Computed values

Task: estimate the PBE0 result for As4B4InN (#160) (under biaxial strain of +2.4% in the (10-10) plane).
Answer: volume 14.6 Å³ per atom

Task: estimate the DFT-PBEsol result for AlGa2P3 (#186).
Answer: lowest optical phonon at the zone centre (negative if imaginary) 47.15 cm⁻¹, mean lattice thermal conductivity at 300 K 52.20 W/(m K), lattice thermal conductivity across the c axis at 300 K 58.82 W/(m K), lattice thermal conductivity along the c axis at 300 K 38.98 W/(m K) and mean lattice thermal conductivity at 300 K with a single isotope of each element 53.77 W/(m K)